Calculated properties

According to PBEsol ΔSCF on r²SCAN+rVV10 geometries, an Al atom (in CH3Al; bonded to C, and to 2 O of the surface) of the adsorbed product of the step AlMe2* → AlMe* + Me* (earlier: AlMe3 monomer dissociates at its bond to Me) on bare amorphous InGaZnO4 (coverage 0.86 per nm²) (remark: its lab check passed, but had no case like this; one small patch, and a learned potential made the glass; its calibration, in a metal, may not carry over; the product may have lower forms) has an Al 2p3/2 BE (vs. E_vac of the adsorbate-free surface, one-point calibration to experiment) of 79.40 eV.